GGA-PBEsol gives the 3C-CSi (110) surface (9.3 Å film, hydrogen-capped) a distance between the film's outermost nuclei other than H of 7.678 Å and a shortest distance between two atoms other than H of 1.868 Å.

GGA-PBEsol gives the (0001) facet of lonsdaleite (C) (14.6 Å film, hydrogen-capped) a distance between the film's outermost nuclei other than H of 12.97 Å and a shortest distance between two atoms other than H of 1.526 Å.